## PdPtSi (P4/nmm), 1:1 superlattice
r2SCAN results
electronic density of states near the Fermi level (within about 0.4 eV): 0.307 states/eV per atom
Voigt–Reuss–Hill shear modulus: 64.87 GPa
VRH-averaged elastic modulus E: 175.5 GPa
ν (Hill average): 0.353
polycrystalline longitudinal elastic wave velocity vl: 4.910 km/s
transverse elastic wave velocity in the polycrystal: 2.343 km/s

## Cs6TeSe5 (P31m)
WC results
remark: doubtful
me*: 0.43 m₀

## InS (Fm3̄m)
HSE12s results
calculated E_gap: 0.00 eV
expt.: InS (orthorhombic, Pnnm): band gap 1.9 eV

## sphalerite-type CdSe
SCAN results
calculated E_gap: 0.92 eV
expt.: band gap 1.7 eV (sphalerite, 300 K, direct)

## Zr₂PtCo₃Si₄ (P4̄m2)
MACE-MPA-0 (machine-learned potential) results
formation energy from the elements: -0.82 eV/atom

## Sr₂Pt₆BC (P4mm), 1:1 superlattice
revTPSS results
remark: doubtful: it includes the strain energy of another functional's geometry
formation energy from the elements: -0.34 eV/atom

## FeCo₄Pd₃ (I4/mmm)
SOGGA results
net magnetization: 1.35 μB per atom

## YOs2 (Fd-3m)
PBEsol results
incompressibility: 228 GPa

## Cu₃Ag₃Sn₂ (Pmm2), 1:1 superlattice
HSE06 results
remark: doubtful: it includes the strain energy of another functional's geometry
formation energy from the elements: 0.02 eV/atom

## LiCoIrSi (R3̄m), 2:2 superlattice
PBEsol results
electronic density of states near the Fermi level (within about 0.4 eV): 0.557 states/eV per atom
Voigt–Reuss–Hill shear modulus: 124.4 GPa
VRH-averaged elastic modulus E: 313.3 GPa
ν (Hill average): 0.259
polycrystalline longitudinal elastic wave velocity vl: 5.947 km/s
transverse elastic wave velocity in the polycrystal: 3.390 km/s

## Y₂SnGe (C2/m), 2:2 superlattice
r2SCAN results
electronic density of states near the Fermi level (within about 0.4 eV): 0.483 states/eV per atom

## InSeS (C2/m)
LAK results
remark: doubtful: it includes the strain energy of another functional's geometry
formation energy from the elements: -0.64 eV/atom

## Au4AgIn (Cmmm)
PBEsol results
electronic density of states near the Fermi level (within about 0.4 eV): 0.281 states/eV per atom

## KO (Cmce)
SevenNet-0 (machine-learned potential) results
formation energy from the elements: -1.09 eV/atom
expt.: formation enthalpy -495.8 kJ/mol for K2O2 (298 K)

## Cs₂LaReN₄ (I4̄)
HSE06 results
calculated density: 5.729 g/cm³
average distance from each atom to its closest neighbor: 2.240 Å
cell length a: 6.474 Å
c-axis length: 8.947 Å
mean nearest-neighbour (NN) distance of cesium for a coordination number of 4: 3.243 Å

## CsGdSeS (P2/m), 1 + 1 superlattice
HSE12s results
calculated E_gap: 2.43 eV